DD-r2SCAN run on monoclinic hafnia [P21/c], N–N complex (N_O–N_O), O sites: CN = 3 to Hf, d_avg = 2.08 Å, and CN = 3 to Hf, d_avg = 2.08 Å, M = 1 μB (q = +1), 0 μB (q = 0) (remark: it has rearranged away from the named sites; one charge is never the lowest (negative U); the host also self-traps holes; such barriers missed their lab check, and real ones can be far lower) finished: ΔEb for h⁺ capture (Marcus), initial charge state 0 = 0.75 eV
BEEF-vdW on rev-vdW-DF2 geometries run on OH/NH-terminated β-Si3N4(0001) (6.0 and 6.0 nm⁻², respectively), ordered monolayer of the silanetriol C12H25F3O3Si (O-H* + R-Si(OH)3 → O-Si(OH)2R* + H2O, R = 12,12,12-trifluorododecyl), 1-molecule cell, 2 molecules/nm² (remark: this kind of calculation missed its lab check; such changes were mostly too negative; the silanes aren't cross-linked) finished: work function change upon coating (vacuum level shift, no band bending) = -0.27 eV
r2SCAN + harmonic transition-state theory run on O vacancy in the vicinity of the a-InGaZnO4/a-SiO2 interface, 0.8 Å into the amorphous InGaZnO4 from interface 1, total charge +2, reaction: among the atoms of H in the O vacancy + H on a nearby anion, a step that breaks Zn-O, Zn-O, O-H and Si-H and forms Ga-O, Zn-O, Zn-O, O-H and Si-H (remark: one path at one site in one model; a more direct path may be much lower; an end point may not be fully relaxed; only one step of a longer route, starting from an intermediate; the reactants have a lower arrangement; only H's modes are counted; no tunnelling; not checked against measurements) finished: H/D KIE for the forward step at 125 °C = 2.9, H/D KIE for the forward step at 400 °C = 1.8
r2SCAN+rVV10 run on low-cristobalite SiO2(101) (single-silanol coverage: 4.9 nm⁻²), band of the Si-O stretch of O bonded to Hf and Si (mixed with the C-C stretch of CH3 bonded to C; one mode per cell) at the reacting site after the step O-H* + Hf(NEt2)4 → O-Hf(NEt2)3* + HNEt2, lateral cell size 1.6 nm² (remark: such values missed their lab check in r2SCAN+rVV10; the product may have lower forms) finished: harm. freq. = 1065 cm-1
DD-r2SCAN run on 4H-silicon carbide [P63mc], C–vacancy complex (C_Si–Vac_Si), Si h site and Si k site, spin polarization 0 μB at q=0, 1 μB at q=-1, metastable atomic arrangement at q=-1 (remark: the spin is unsure; may be a broken-symmetry spin state; such values missed their lab check) finished: vertical emission energy for radiative electron capture at charge state 0 = 1.41 eV, E_opt (vertical), electron photoionization to the conduction band from charge -1 = 2.11 eV, vertical luminescence energy for valence-band hole capture, initial defect charge -1 = 1.40 eV, vertical excitation energy from the VBM to the defect level, initial charge state 0 = 2.09 eV
rev-vdW-DF2 run on CH3CHCHC(a) → CH2CHCHC(a) + H(a) on the Co(0001) facet finished: C-H bond length in the transition state (breaking bond) = 1.49 Å, ν_imag of the transition state (magnitude, slab frozen) = 913 cm-1, net atomic Bader charges summed over the adsorbate in the transition state = -0.80 e, ZPE correction to the forward barrier = -0.15 eV
LAK with a full core hole on r2SCAN geometries run on amorphous InGaZnO4 of low density (5.53 g/cm³), O atom (neighbours Ga at 1.90 Å (which has 4 O), Zn at 1.96 Å (5 O), In at 2.07 Å (4 O); 2.66 Å from the defect) at an O vacancy (charge 0; the missing O was bonded to 4 In; nearest metals In at 2.0 Å, In at 2.1 Å, In at 2.5 Å, In at 2.5 Å and Ga at 3.5 Å), 1 eV broadening, energy scale calibrated to ZnO's measured peak (remark: not checked against measurements; a learned potential made the glass) finished: O K-edge absorption cross section at the 1st of 3 peaks = 1.17 Mb, O K-edge XAS intensity at the top of peak 2 of 3 (as a cross section) = 0.84 Mb, O K-edge absorption cross section at the 3rd of 3 peaks = 0.38 Mb
RPBE ΔSCF on r2SCAN+rVV10 geometries run on bare Al(111), O atom (in C6H5CoO; bonded to C) of the adsorbed product of the step CoCp(CO)2 → Co(C5H5)(CO)* + CO*, coverage 0.91 per nm² (remark: not checked against measurements; the product may have lower forms) finished: EB(O 1s) plus adsorbate-free surface work function, minus EB of O bonded to C in gaseous CoCp(CO)2 = -2.55 eV
r2SCAN+rVV10 run on monoclinic arsenic tritelluride, Li substituting for As, Wyckoff letter i, multiplicity 4, bonded to 3 Te, mean bond length 2.67 Å finished: net atomic charge of Li from Bader analysis, defect charge state 0 = 0.90 e, net atomic charge of Li from Bader analysis, defect charge state -2 = 0.88 e
TASK run on Ga_Si substitutional defect near the Si3N4/Al0.25Ga0.75N interface, polar-face model, 2.8 Å into the amorphous Si3N4 from interface 2, the N face, (000-1), of Al0.25Ga0.75N against Si3N4, at a site bonded to 4 N (remark: one site in one model; one charge is only metastable; the glass itself may hold the carrier; not converged with the cell's size; the same calculation in HSE06 missed its lab check) finished: (-1/-3) charge transition level above the VBM of Al0.25Ga0.75N = 4.43 eV
rev-vdW-DF2 run on reaction Ir(MeCp)(chd)* + O* → Ir(cyclo[C(CH2)CHCHCHCH])(chd)* + OH* on Ir(100), chd: 1,3-cyclohexadiene (remark: this method puts whole depositions too far uphill; an adsorbate's ring lies on the surface, and has nearly left its metal) finished: reaction energy relative to isolated adsorbed species, without coadsorbate interactions = -1.41 eV
PBEsol on HSE06 geometries run on SiO2 on (11-20)-oriented SiC (4H polytype), O vacancy (charge +2; 0.6 Å into the amorphous SiO2 from the interface; nearest its centre are Si at 1.9 Å, O at 2.1 Å and Si at 2.2 Å) in a stack (remark: atoms' shifts narrowly missed their lab check; one small model of the interface) finished: defect-induced initial-state Si 2p CLS of a single atom at 2.8 Å from the centre of the defect = 1.00 eV, defect-induced initial-state C 1s CLS of a single atom at 2.9 Å from the centre of the defect = 1.44 eV, defect-induced initial-state O 1s CLS of a single atom at 2.9 Å from the centre of the defect = 0.88 eV, defect-induced initial-state C 1s CLS of a single atom at 3.0 Å from the centre of the defect = 1.31 eV, defect-induced initial-state C 1s CLS of a single atom at 3.1 Å from the centre of the defect = 1.23 eV, defect-induced initial-state C 1s CLS of a single atom at 3.3 Å from the centre of the defect = 1.54 eV